According to r2SCAN meta-GGA, the dilute limit of Pr doping in tetragonal Ta (space group P42/mnm, #136) has an E_sol(Pr_Ta) of 2.54 eV, a solution energy of Pr on the Ta site at saturation of 2.54 eV and a ΔV per Pr-for-Ta substitution of 9.2 Å^3.